First-principles data

Q: What does r2SCAN+rVV10 give for ZrCl4 adsorbed on a full inhibitor layer of butanethiol (bound by BuSH → C4H9S* + ½ H2; 6.1 per nm²) on bare W(110) surface (1.48 nm² of surface per supercell) (remark: not checked against measurements)?
A: The adsorption energy for molecular (undissociated) adsorption, negative if favorable is -0.39 eV.

Task: estimate the HSE06-D3(BJ)//r2SCAN+rVV10 result for tricarbonyl(trimethylenemethane)ruthenium adsorbed on a full inhibitor layer of phenol (bound by phenol + OH* → C6H5O* + H2O; 4.1 per nm²) on OH-terminated amorphous SiO2 (4.1 OH nm⁻²) (1.45 nm² of surface per supercell) (remark: not checked against measurements; one patch of a glass that a learned potential made; the slab has a lower form).
Answer: adsorption energy for molecular (undissociated) adsorption, negative if favorable -0.54 eV

Task: estimate the r2SCAN+rVV10 result for (1,3-cyclohexadiene)(p-cymene)ruthenium adsorbed on amorphous MoO3 with 4.1 OH per nm² (a model of molybdenum's native oxide) (1.46 nm² cell) (remark: not checked against measurements; one patch of a glass that a learned potential made).
Answer: adsorption energy for molecular (undissociated) adsorption, negative if favorable -1.97 eV

Q: What does r2SCAN+rVV10 give for MoCl5 adsorbed on a full inhibitor layer of octylphosphonic acid (bound by OctPO3H2 → OctPO3H2*; 4.5 per nm²), less one molecule per cell, on OH-terminated amorphous Al2O3 (7.2 OH nm⁻²) (1.11 nm² of surface per supercell) (remark: not checked against measurements; one patch of a glass that a learned potential made; the reference layer relaxed to a lower form; the slab has a lower form)?
A: The adsorption energy for molecular (undissociated) adsorption, negative if favorable is -1.06 eV.

Task: estimate the optB88-vdW//r2SCAN+rVV10 result for bis(acetylacetonato)dicarbonylruthenium adsorbed on a full inhibitor layer of acetic acid (bound by AcOH → C2H3O2* + ½ H2; 7.6 per nm²) on bare Ru(0001) surface (1.57 nm² of surface per supercell) (remark: not checked against measurements).
Answer: adsorption energy for molecular (undissociated) adsorption, negative if favorable -0.71 eV

Q: What does r2SCAN+rVV10 give for MoCl5 adsorbed on a full inhibitor layer of butanethiol (bound by BuSH → C4H9S* + H*; 4.4 per nm²) on bare NiSi(010) surface, indexed in Pnma with b as the shortest axis (1.13 nm² of surface per supercell) (remark: not checked against measurements; the adsorbed precursor is ionized, so this holds only at about one per cell; the slab has a lower form)?
A: The adsorption energy for molecular (undissociated) adsorption, negative if favorable is -1.66 eV.

Task: estimate the r2SCAN+rVV10 result for HfCl4 adsorbed on a full inhibitor layer of butanethiol (bound by BuSH + OH* → C4H9S* + H2O; 3.8 per nm²) on surface-hydroxylated (-111)-oriented monoclinic HfO2 carrying 2.3 terminally bound and 2.3 bridged OH per nm² (1.31 nm² of surface per supercell) (remark: not checked against measurements; it binds more strongly between the inhibitors).
Answer: adsorption energy for molecular (undissociated) adsorption, negative if favorable -1.07 eV

Task: estimate the rev-vdW-DF2//r2SCAN+rVV10 result for MoF6 adsorbed on a full inhibitor layer of 3-hexyne (bound by hexyne → C6H9* + ½ H2; 3.3 per nm²), less one molecule per cell, on bare Mo(110) surface (1.54 nm² of surface per supercell) (remark: not checked against measurements).
Answer: adsorption energy for molecular (undissociated) adsorption, negative if favorable -2.66 eV

Q: What does ωB97M-V//r2SCAN+rVV10 give for bis(ethylcyclopentadienyl)ruthenium adsorbed on Ge(100) (2×1) reconstructed surface with every dimer atom capped by one H (1.28 nm² of surface per supercell) (remark: not checked against measurements)?
A: The adsorption energy for molecular (undissociated) adsorption, negative if favorable is -0.80 eV.

Q: What does ωB97M-V//r2SCAN+rVV10 give for H2O adsorbed on a full inhibitor layer of butyltrihydroxysilane (bound by Si(nBu)(OH)3 + NH2* → SiC4H11O3* + NH3; 3.4 per nm²) on a-Si3N4 with 4.3 NH2/nm² and 4.3 NH/nm² (1.16 nm² of surface per supercell) (remark: r2SCAN+rVV10 missed its lab check on layers' densities and losses; one patch of a glass that a learned potential made; the slab has a lower form)?
A: The adsorption energy for molecular (undissociated) adsorption, negative if favorable is -0.46 eV.

Task: estimate the r2SCAN+rVV10 result for bis(ethylcyclopentadienyl)ruthenium adsorbed on a full inhibitor layer of CF3C2H4SH (bound by CF3C2H4SH → C3H4SF3* + ½ H2; 5.6 per nm²) on clean TiN(100) (1.78 nm² of surface per supercell) (remark: not checked against measurements).
Answer: adsorption energy for molecular (undissociated) adsorption, negative if favorable -0.69 eV

Task: estimate the optB88-vdW//r2SCAN+rVV10 result for MoO2Cl2 adsorbed on a full inhibitor layer of (dimethylamino)trimethylsilane (bound by SiMe3(NMe2) → SiC5H14N* + ½ H2; 2.0 per nm²), less one molecule per cell, on bare (001) surface of tetragonal β-Mo2N-type W2N (1.46 nm² of surface per supercell) (remark: not checked against measurements; a better pose may have been missed; its electronic state is in doubt; the slab has a lower form).
Answer: adsorption energy for molecular (undissociated) adsorption, negative if favorable -5.17 eV